Calculated properties

We ran r2SCAN on Sr₃TeO₄Br₂ in #38 and found that its principal EFG component Vzz at the Te site is -40.6 ×10²¹ V/m², its EFG asymmetry parameter η at the Te site is 0.00, its principal EFG component Vzz at the O site is 9.81 ×10²¹ V/m², its EFG asymmetry parameter η at the O site is 0.46, its size of the O NMR quadrupolar coupling CQ is 6.07 MHz and its max. NQR freq. (O) is 1.75 MHz.